Calculated properties

amorphous InGaZnO4, O atom (neighbours Zn at 1.93 Å (which has 4 O), In at 2.07 Å (5 O), In at 2.11 Å (4 O); 3.02 Å from the defect) at an O vacancy (charge +1; the missing O was bonded to 2 In and 2 Zn; nearest metals In at 2.1 Å, Zn at 2.4 Å, In at 2.4 Å, Zn at 2.8 Å and Zn at 3.8 Å) by HSE06 on r²SCAN geometries (remark: not checked against measurements; a learned potential made the glass; it may ionize in a larger cell; this form is never the stable one in HSE06) -> isotropic ¹⁷O hyperfine constant a_iso -81.6 MHz, smallest-magnitude ¹⁷O A-tensor principal component -72.3 MHz, ¹⁷O hyperfine principal value (intermediate in magnitude) -72.7 MHz, largest-magnitude ¹⁷O A-tensor principal component -99.7 MHz